{"formula": "CoAl5 intermetallic", "sg": "P2/m, no. 10", "case": "neutral aluminum-on-cobalt antisite defect (Al_Co), 36-site supercell", "xc": "GGA-PBEsol", "mean outward shift of the defect site's first shell of neighbours [Å]": 0.068, "largest shift of a host atom [Å]": 0.134}
{"formula": "titanium silicide (TiSi)", "sg": "Cmmm, no. 65", "case": "(010) face, film 10.3 angstroms in thickness", "xc": "GGA-PBEsol", "work function [eV]": 3.73}
{"formula": "magnesium zinc oxide (MgZnO2)", "sg": "Pmc2_1, no. 26", "case": "gallium dopant on a zinc site (Ga_Zn), doped with 25% gallium", "observed": "Mg0.5Zn0.5O (alloy): band gap 4.5 eV (film)", "xc": "r²SCAN", "calculated widest gap near the Fermi level [eV]": 2.273, "calculated gap between filled and empty levels [eV]": 0.000}
{"formula": "N-melilite La2Si3N4O3 (100) surface", "case": "film 11.7 angstroms in thickness", "xc": "GGA-PBE", "electron affinity [eV]": 1.90}
{"formula": "Al4P3As (11-20) surface", "sg": "R3m, no. 160", "case": "film 3.9 angstroms in thickness", "xc": "LDA", "ionization potential [eV]": 6.09}
{"formula": "SbAsS3", "sg": "Pmn2_1, no. 31", "xc": "PET-MAD-S 1.6+D3(BJ) (machine-learned potential)", "volume [Å³/atom]": 23.6}
{"formula": "gold bromide (AuBr)", "sg": "P4_2/ncm, no. 138", "case": "2D form, 2 ML", "xc": "PBE+D3(BJ)", "ionization potential [eV]": 5.29}
{"formula": "WTa2CN2", "sg": "Amm2, no. 38", "xc": "GGA-PBEsol", "remark": "without LO-TO splitting", "highest zone-center phonon [cm-1]": 677}